DFT results

Compound  Case  Theory  Remark  Result
gas-phase dissociation SiF2(OiPr) → SiF2 + OiPr  -  r2SCAN-D4//ωB97X-D3(BJ)  not checked against measurements  bond dissociation energy at 0 K 3.07 eV
pristine β-Si₃N₄(0001)  etch step CHF3(g) → CHF (on 1 N) + 2 F (each on 1 Si), with the surface's Si-N parted (CHF3 breaking its C-F bond), in-plane cell area of 1.50 nm²  RPBE//r2SCAN+rVV10  not checked against measurements; the surface is metastable, as it has a lower form  activation barrier (from the start of the path) 0.20 eV; transition-state energy (relative to the separated reactants) 0.14 eV; reverse barrier 4.75 eV